DFT results

When the (010) surface plane of Zr₄Ta₂C₅ (No. 12) (9.7 Å thick) is calculated with HSE06 (remark: doubtful: it includes the strain energy of another functional's geometry), the surface energy γ is 4.16 J/m².

When a freestanding sheet of HfPt₂S₆ (No. 148) (3 ML) is calculated with PET-OMAD-S+D3(BJ) (machine-learned potential), the cleavage energy is 0.73 J/m².

We ran PBEsol on the (101) surface of Hf5PtZn4 (P4/mmm) (12.9 Å film) and found that its E_vac − EF is 4.14 eV.

When the (11-20) surface of LaRu (P63/mmc) (9.7 Å film) is calculated with r2SCAN (remark: doubtful), the E_vac − EF is 2.75 eV.